Calculated properties

DFT (r2SCAN) predicts that gallium nitride [F-43m, No. 216] ([110] tensile deformation with full transverse and shear relaxation) has a length of the most stretched Ga–N bond at 27.5% tensile strain of 2.181 Å, a length of the most stretched Ga–N bond at 30% tensile strain of 2.206 Å and a length of the most stretched Ga–N bond at 32.5% tensile strain of 2.203 Å.